Simulation summary

[HSE] rutile SnO2, W dopant on a Sn site (W(Sn)), charge +1, spin 1/2, about D2h symmetry (remark: sensitive to the k-mesh): summed spin population Σρ(O) = 0.17 electrons, summed spin population Σρ(Sn) = 0.07 electrons, summed spin population Σρ(W) = 0.76 electrons
[r²SCAN] amorphous Ga-Zn oxide (Ga:Zn = 5:1), Ga atom (neighbours O at 1.85, 1.91 and 1.92 Å; nearest metal Zn at 2.86 Å; 1.73 Å from the defect) with the most spin in its sphere at an O vacancy with two H 2.3 and 2.4 Å away (charge +1; as H2; the missing O was bonded to 3 Ga; the metals nearest to the vacant site are Ga at 1.7 Å, Ga at 2.6 Å, Ga at 2.8 Å, Ga at 2.9 Å and Ga at 3.4 Å) (remark: not checked against measurements; a learned potential made the glass; this method's Ga and In couplings were 30 to 70% too small in two measured radicals; the isotropic part lacks core polarization; this form is never the stable one in HSE06): isotropic average Tr(A)/3 of the ⁶⁹Ga hyperfine tensor = 4039 MHz, ⁶⁹Ga principal hyperfine coupling (smallest in magnitude) = 3955 MHz, intermediate-magnitude principal value of the ⁶⁹Ga hyperfine tensor = 3956 MHz, principal ⁶⁹Ga hyperfine coupling constant of largest magnitude = 4207 MHz
[r²SCAN] monoclinic HfO2, Y–H defect pair (Y(Hf)–H(i)), M_tot = 1 μ_B at q = -1, M_tot = 0 μ_B at q = -2, metastable state at q = -1 (remark: one charge is never the lowest (negative U); the pair isn't bound at some charges; such barriers missed their lab check, and real ones can be far lower): electron capture barrier Eb (classical, CCD, initial charge state q = -1) = 0.05 eV, electron capture barrier from Marcus theory (initial charge state -1) = 0.08 eV
[DD-r²SCAN] zinc-blende GaP [F-43m], Pt on Ga's site, in its lowest form at each charge (remark: the spin is unsure; not checked against measurements): defect relaxation volume in charge state -1 at EF = E_VBM = -3.0 Å3, relaxation volume in charge state -1 with the Fermi level at the conduction band minimum = -0.1 Å3, biaxial strain coefficient of the defect formation energy ((001) plane, tensile positive), lowest value over all orientations, charge state -1, Fermi energy at the valence-band edge = -138 meV/%, largest (most positive) strain derivative of the formation energy among defect orientations, (001) biaxial tension, charge state -1, Fermi level at the valence band maximum = 98 meV/%, strain derivative of the defect formation energy for uniaxial stress along [110] (tensile strain positive), charge state -1, EF at the VBM, minimum over defect orientations = -68 meV/%, max. dE_f/dε over orientations (uniaxial stress ∥ [110], tensile ε > 0, q = -1, EF = E_VBM) = 48 meV/%
[GGA-PBEsol] TiB2 [P6/mmm], AlB2-type, uniaxial tension along [2-1-10], other stress components relaxed (remark: not checked against measurements; in r2SCAN an instability sets in before the peak): ε_eng at peak tensile stress = 27.5 %
[HSE06 on r²SCAN geometries] non-crystalline In-Zn oxide of metal composition In:Zn = 1:5, Zn atom (bonded to 4 O; 3.22 Å from the defect) at an O vacancy holding one H (charge +1; as H on metal; the missing O was bonded to 1 In and 3 Zn; nearest metals Zn at 2.0 Å, Zn at 2.2 Å, In at 2.6 Å, Zn at 2.7 Å and Zn at 3.2 Å) (remark: such values missed their lab check; a learned potential made the glass): C_Q(⁶⁷Zn) = 16.9 MHz
[r²SCAN+rVV10 on rescaled r²SCAN geometries] NbSi2 [P6222], oxygen trapped by the niobium vacancy (remark: not checked against measurements): common logarithm of the vacancy content per matrix atom that puts half of the O in O–vacancy complexes at 100 °C = -22.5, common logarithm of the vacancy content per matrix atom that puts half of the O in O–vacancy complexes at 400 °C = -12.8, common logarithm of the vacancy content per matrix atom that puts half of the O in O–vacancy complexes at 800 °C = -8.3
[PBEsol on HSE06 geometries] α-Al2O3 [R-3c], interstitial Ta, charge +1, spin 1, about S6 symmetry, nucleus: Al with 6 O at 1.83 to 1.98 Å, 3.69 Å from the atom with the most spin, mean of 6 alike (remark: the sign means little, as η is near 1): ²⁷Al CQ = 3.06 MHz